Compound & Case & Functional & Remark & Result \\
\hline
a-SiO$_{2}$ (4.1 OH/nm²) & reaction O-H* + Ru(EtCp)2 → O-Ru(EtCp)* + EtCpH (Ru(EtCp)2 = bis(ethylcyclopentadienyl)ruthenium) at a full inhibitor layer of (3-aminopropyl)triethoxysilane (bound by APTES + H* → SiC7H18NO2* + C2H6O; 1.4 per nm²), less one molecule per cell,, 1.45 nm² surface unit cell, gas-phase pressure of 10 Pa & transition-state theory on rev-vdW-DF2//r2SCAN+rVV10 & not checked against measurements; one patch of a glass that a learned potential made; the slab has a lower form; with estimated vibrations & log₁₀ of the net reaction rate per surface site (s⁻¹) at 150 °C, side reactions ignored -19.3; log₁₀ of the net reaction rate per surface site (s⁻¹) at 250 °C, side reactions ignored -16.3 \\
wurtzite CoO(0001) with 5.7 bridging OH per nm² (a model of cobalt's native oxide), carrying the product of Mo(CO)6 → Mo(CO)5* + CO & reaction Mo(CO)5* + H2 → Mo(CO)5(H2) (which leaves the surface), simulation cell cross-section 1.40 nm² & r2SCAN+rVV10 & not checked against measurements & activation energy E$_{a}$ referenced to the adsorbed state 0.81 eV; transition-state level, with the zero of energy at the separated reactants 0.68 eV; ΔE$_{r}$ for forming the adsorbed products from the non-interacting reactants 0.30 eV; reaction energy from the separated reactants to the separated products 0.92 eV; by-product desorption energy 0.62 eV \\
bare Cu(111) & reaction C7H5O2* → C7H5O* + O* at a full inhibitor layer of benzoic acid (bound by PhCOOH → C7H5O2* + ½ H2; 5.4 per nm²), 1.48 nm² cell & optB88-vdW//r2SCAN+rVV10 & r2SCAN+rVV10 missed its lab check on layers' densities and losses; other bonds change too & kinetic barrier 2.38 eV \\
bare TiN(100) surface & reaction [C6H6N]* + ZnEt2 → Et* + [C6H6N]ZnEt (ZnEt2 = diethylzinc) at a full inhibitor layer of aniline (bound by aniline → C6H6N* + ½ H2; 4.5 per nm²), simulation cell cross-section 1.78 nm² & rev-vdW-DF2//r2SCAN+rVV10 & not checked against measurements; from a constrained structure, not a true saddle & transition-state level, with the zero of energy at the separated reactants 1.86 eV; activation energy E$_{a}$ referenced to the adsorbed state 2.24 eV \\
native oxide of tungsten, modeled as amorphous WO$_{3}$ with 4.1 OH per nm² & reaction [C2H3O2]* + MoCl5 → Cl* + [C2H3O2]MoCl4 at a full inhibitor layer of acetic acid (bound by AcOH + OH* → C2H3O2* + H2O; 3.4 per nm²), 1.46 nm² surface unit cell, gas-phase pressure of 10 Pa & transition-state theory on optB88-vdW//r2SCAN+rVV10 & not checked against measurements; from a constrained structure, not a true saddle; one patch of a glass that a learned potential made; with estimated vibrations & log₁₀ of the net reaction rate per surface site (s⁻¹) at 250 °C, side reactions ignored -8.5; log₁₀ of the net reaction rate per surface site (s⁻¹) at 400 °C, side reactions ignored -6.9; log₁₀ of the net reaction rate per surface site (s⁻¹) at 550 °C, side reactions ignored -5.8 \\
bare Ir(111) surface & bis(ethylcyclopentadienyl)ruthenium adsorbed on a full inhibitor layer of aniline (bound by aniline → aniline*; 1.3 per nm²), less one molecule per cell,, simulation cell cross-section 1.59 nm² & rev-vdW-DF2//r2SCAN+rVV10 & not checked against measurements & energy of molecular adsorption, with negative values meaning bound -1.08 eV \\
bare Rh(111) & reaction MoO2Cl2 → MoOCl2* + O* at a full inhibitor layer of aniline (bound by aniline → C6H6N* + ½ H2; 3.0 per nm²), 0.99 nm² cell & optB88-vdW//r2SCAN+rVV10 & not checked against measurements; an unconfirmed saddle; its electronic state is in doubt; r2SCAN+rVV10's magnetism here may be an artefact & transition-state level, with the zero of energy at the separated reactants 0.28 eV; activation energy E$_{a}$ referenced to the adsorbed state 1.34 eV; ΔE$_{TS}$ = E$_{TS}$(with inhibitor) − E$_{TS}$(without inhibitor), best site on each surface 1.32 eV \\
bare W(110) surface & reaction WF6 → WF5* + F* at a full inhibitor layer of aniline (bound by aniline → C6H6N* + ½ H2; 2.7 per nm²), simulation cell cross-section 1.48 nm² & r2SCAN+rVV10 & not checked against measurements; the inhibitors move aside, over an unknown barrier & ΔE$_{r}$ for forming the adsorbed products from the non-interacting reactants -0.92 eV \\
bare Ru(0001) surface & bis(cyclopentadienyl)cobalt adsorbed on a full inhibitor layer of butanethiol (bound by BuSH → C4H9S* + ½ H2; 5.7 per nm²), less one molecule per cell,, simulation cell cross-section 1.57 nm² & r2SCAN+rVV10 & - & closest C···H contact, C of the molecule to H of an inhibitor 2.75 Å; h(Co) of the precursor above the uppermost heavy atom of the unperturbed layer 2.3 Å; net Bader charge on the adsorbed molecule 0.03 e \\
a-HfO$_{2}$ (6.7 OH/nm²) & reaction HfCl4 → HfCl3* + Cl* at a full inhibitor layer of hexafluoroacetylacetone (enol) (bound by Hhfac + OH* → C5HO2F6* + H2O; 2.5 per nm²), less one molecule per cell,, 1.19 nm² surface unit cell, gas-phase pressure of 10 Pa & transition-state theory on r2SCAN+rVV10 & not checked against measurements; one patch of a glass that a learned potential made; the reference layer relaxed to a lower form; with estimated vibrations & Arrhenius activation energy E$_{a}$ with the adsorbed state as initial state, T = 250 °C 0.46 eV; log₁₀ of the Arrhenius prefactor for the surface reaction starting from the adsorbed state, in s⁻¹, at 250 °C 12.0; common logarithm of the forward reaction rate coefficient (per second, from the adsorbed state) at 250 °C 7.5; log10 of the rate constant of the reverse reaction in s⁻¹ at 250 °C 4.8; lg(r$_{f}$ / s⁻¹) per site, reverse reaction excluded, T = 250 °C 4.1 \\
Mo(110), with half a layer of O in threefold hollows (2×1) & MoCl5 adsorbed, 1.12 nm² cell & r2SCAN+rVV10 & not checked against measurements; includes a rearrangement of the surface; the adsorbed molecule has a nearly broken bond & energy of molecular adsorption, with negative values meaning bound -3.36 eV \\
amorphous TiO$_{2}$ with 4.1 OH/nm², functionalized by O-H* + MoOCl$_{4}$ → O-MoOCl$_{3}$* + HCl & H2 adsorbed, simulation cell cross-section 1.46 nm² & transition-state theory on HSE06-D3(BJ)//r2SCAN+rVV10 & not checked against measurements; one patch of a glass that a learned potential made & common logarithm of k$_{des}$ in s⁻¹ for the molecularly adsorbed species leaving intact at 150 °C 12.5; common logarithm of k$_{des}$ in s⁻¹ for the molecularly adsorbed species leaving intact at 250 °C 12.5; common logarithm of k$_{des}$ in s⁻¹ for the molecularly adsorbed species leaving intact at 350 °C 12.5; common logarithm of k$_{des}$ in s⁻¹ for the molecularly adsorbed species leaving intact at 450 °C 12.5 \\
amorphous MoO$_{3}$ with 4.1 OH/nm² (model of the native oxide on Mo) & reaction Ru(EtCp)2 → C14H17Ru* + H* (by C-H scission, and then H2O leaves to the gas; Ru(EtCp)2 = bis(ethylcyclopentadienyl)ruthenium) at a full inhibitor layer of 3-hexyne (bound by hexyne + H* → C6H11*; 2.7 per nm²), less one molecule per cell,, 1.46 nm² surface unit cell, gas-phase pressure of 10 Pa & transition-state theory on optB88-vdW//r2SCAN+rVV10 & not checked against measurements; from a constrained structure, not a true saddle; its electronic state is in doubt; one patch of a glass that a learned potential made; with estimated vibrations & log₁₀ of the net reaction rate per surface site (s⁻¹) at 150 °C, side reactions ignored -6.0; log₁₀ of the net reaction rate per surface site (s⁻¹) at 250 °C, side reactions ignored -5.1; log₁₀ of the net reaction rate per surface site (s⁻¹) at 350 °C, side reactions ignored -4.5 \\
clean c-TaN(100), distorted & reaction hexyne → C6H9* + H* (by C-H scission, with the H going to the surface's N; hexyne = 3-hexyne), simulation cell cross-section 1.54 nm² & RPBE//r2SCAN+rVV10 & not checked against measurements; a structure isn't fully relaxed; its electronic state is in doubt; other bonds change too; the ideal slab's distortion is peculiar to this cell & ΔE$_{r}$ for forming the adsorbed products from the non-interacting reactants -0.56 eV \\
amorphous Al2O3 with 7.2 OH per nm², carrying the product of O-H* + Ru(EtCp)(NC4H4) → O-Ru(EtCp)* + pyrrole & reaction Ru(EtCp)* + H2 → RuH(EtCp)* + H* (with that H on an atom that held the fragment), 1.11 nm² cell, gas at 10 Pa & transition-state theory on optB88-vdW//r2SCAN+rVV10 & not checked against measurements; one patch of a glass that a learned potential made; the precursor's own reaction is doubtful; the product can fall back, so it assumes a further step that takes 1 s; the reference surface relaxed to a lower form; the slab has a lower form & log₁₀ of the net reaction rate per surface site (s⁻¹) at 150 °C, side reactions ignored -21.1; log₁₀ of the net reaction rate per surface site (s⁻¹) at 250 °C, side reactions ignored -19.1; log₁₀ of the net reaction rate per surface site (s⁻¹) at 350 °C, side reactions ignored -17.8; log₁₀ of the net reaction rate per surface site (s⁻¹) at 450 °C, side reactions ignored -16.8 \\
Si(100)-(2×1), with one H on each dimer atom, carrying the product of Mo(cht)(CO)3 → Mo(cht)(CO)2* + CO & reaction Mo(cht)(CO)2* + H2 → Mo(cht)(CO)(H2)* + CO, 1.18 nm² surface unit cell, gas-phase pressure of 10 Pa & transition-state theory on r2SCAN+rVV10 & not checked against measurements; the saddle may be that of another motion; with estimated vibrations & log₁₀ of the net reaction rate per surface site (s⁻¹) at 150 °C, side reactions ignored -16.0; log₁₀ of the net reaction rate per surface site (s⁻¹) at 250 °C, side reactions ignored -11.9; log₁₀ of the net reaction rate per surface site (s⁻¹) at 350 °C, side reactions ignored -9.1; log₁₀ of the net reaction rate per surface site (s⁻¹) at 450 °C, side reactions ignored -7.0 \\
4H-SiC(0001), with one H on each top Si atom & reaction Si-H* + Ru(PhEt)(Et-chd) → Si-Ru(PhEt)(Et-chd·H)* (Ru(PhEt)(Et-chd) = (1-ethyl-1,4-cyclohexadiene)(ethylbenzene)ruthenium), 0.98 nm² cell & HSE06-D3(BJ)//r2SCAN+rVV10 & not checked against measurements; on the hexagonally stacked one of this polytype's two terraces & ΔE, separated reactants → adsorbed products, annealed surface 0.18 eV \\
H/Ge(100)-(2×1) at one H per dimer atom & reaction Ge-H* + PH2(tBu) → Ge-PH(tBu)* + H2 (PH2(tBu) = (tert-butyl)phosphine), 1.28 nm² surface unit cell, gas-phase pressure of 10 Pa & transition-state theory on rev-vdW-DF2//r2SCAN+rVV10 & this method missed its lab check on sticking probabilities; with estimated vibrations & Arrhenius activation energy E$_{a}$ with the adsorbed state as initial state, T = 250 °C 1.64 eV; common logarithm of the forward reaction rate coefficient (per second, from the adsorbed state) at 250 °C -3.9; log10 of the rate constant of the reverse reaction in s⁻¹ at 250 °C -5.4; log10 of the reaction probability at 250 °C -18.0 \\